With r²SCAN, we obtain for orthorhombic AuGaS<sub>3</sub> (space group Pmma) an ε<sub>elec</sub> from r2SCAN of 10.27.
Calculations on NaI2O4F3 (space group C2/m) with r²SCAN yield an ε<sub>elec</sub> from r2SCAN of 3.05.
Calculations on triclinic Cd<sub>3</sub>SnSe<sub>5</sub> (space group P1) with r²SCAN yield an ε<sub>elec</sub> from r2SCAN of 7.06.
Calculations on tetragonal LiPb<sub>2</sub>Br<sub>5</sub> (space group I4/mcm) with r²SCAN yield an ε<sub>elec</sub> from r2SCAN of 4.28.